DFT results

- InNiCsF6 in F-43m, No. 216: r²SCAN+U maximum atomic magnetic moment μ_max 1.78 Bohr magnetons, magnetisation μ_0M 0.00 T, energy by which FM order is favored over the best competing order -3.9 meV per magnetic atom
- Mn2Ca2SbAs3 in Imm2, No. 44: r²SCAN+rVV10 maximum atomic magnetic moment μ_max 3.86 Bohr magnetons, unsigned degree of spin polarisation at E_F 0.0 %, energy by which FM order is favored over the best competing order -455.7 meV per magnetic atom
- Fe2CaAs2 in I4/mmm, No. 139: r2SCAN maximum atomic magnetic moment μ_max 2.80 Bohr magnetons, magnetisation μ_0M 0.00 T, unsigned degree of spin polarisation at E_F 0.0 %, energy by which FM order is favored over the best competing order -140.4 meV per magnetic atom; vs experimental value: ordered moment 0.8 μB (for Fe)
- Tl2CuNiCl6 in Cmcm: r²SCAN+U maximum atomic magnetic moment μ_max 1.61 Bohr magnetons, magnetisation μ_0M 0.00 T, energy by which FM order is favored over the best competing order -16.5 meV per magnetic atom
- cubic elpasolite FeNaCs2F6: PBE maximum atomic magnetic moment μ_max 3.93 Bohr magnetons, magnetisation μ_0M 0.00 T, energy by which FM order is favored over the best competing order -1 meV per magnetic atom
- Y2CaH4 in R-3m, No. 166: r2SCAN maximum atomic magnetic moment μ_max 0.09 Bohr magnetons, magnetisation μ_0M 0.13 T, unsigned degree of spin polarisation at E_F 32 %, energy by which FM order is favored over the best competing order 50 meV per magnetic atom
- LiNi2O4 in Imma: r²SCAN+U (remark: the magnetic order is undecided) maximum atomic magnetic moment μ_max 1.40 Bohr magnetons, unsigned degree of spin polarisation at E_F 99 %, energy by which FM order is favored over the best competing order 18 meV per magnetic atom
- Sr2AuP2O8 in C2/m, No. 12: r2SCAN maximum atomic magnetic moment μ_max 0.48 Bohr magnetons, magnetisation μ_0M 0.00 T, energy by which FM order is favored over the best competing order -47 meV per magnetic atom